| Compound | Space group | Case | Theory | Result |
|---|---|---|---|---|
| InNbP2O8 | C2/m | - | GGA-PBEsol | ΔEf -2.3 eV atom⁻¹ |
| niobium zirconium vanadium sulfide NbZrVS6 | P3m1 | - | HSE | calculated band gap 0.0 eV |
| intermetallic Co2Cu5Ni5 | C2/m | under biaxial strain of -0.75% in the (001) plane | GGA-PBEsol | mean atomic volume 11 Å³/atom |
| SiHBr3 | P63 | at 2 GPa | HSE06+D3 | mean atomic volume 26 Å³/atom |
| Sr2Ca2Sb2S | I4/mmm | - | HSE | ΔEf -1.5 eV atom⁻¹ |
| iron germanide Fe5Ge | P4/mmm | - | r²SCAN+rVV10 | mean atomic volume 12 Å³/atom |
| MgHgZn2Te4 | Amm2 | +2% biaxial strain in the (010) plane | GGA-PBEsol | mean atomic volume 31 Å³/atom |
| intermetallic NbAg4 | I4/m | - | HSE | ΔEf 0.4 eV atom⁻¹ |